r2SCAN gives an O vacancy with added 2 H near the interface of amorphous Al2O3 on amorphous InGa3Zn2O8 (5.2 Å into the amorphous Al2O3 from interface 1) (remark: one site in one model; the passivant doesn't stay bonded at the defect; the same calculation in HSE06 missed its lab check) a transition level above valence band of amorphous InGa3Zn2O8 (+4/+2) of 1.42 eV.